formula  symmetry  method  remark  result
SrBi2  P21/m  r2SCAN+rVV10  metallic, and in good metals electrons carry most of the heat  Pugh's ratio B/G 1.66; longitudinal speed of sound 2.66 km s⁻¹; shear sound velocity 1.54 km s⁻¹; average speed of sound 1.71 km s⁻¹; Debye characteristic temperature 157 K; κ_min 0.31 W m⁻¹ K⁻¹
CoY₄  Fdd2, no. 43  r2SCAN  -  plasma energy ħω_p 1.68 eV; square root of the mean-square Fermi velocity 1.82 ×10⁵ m/s; ρ·λ 36.1 ×10⁻¹⁶ Ω m²; min. plasma freq. 1.39 eV; maximum plasma frequency 2.07 eV; ρλ along the most favorable axis 27.0 ×10⁻¹⁶ Ω m²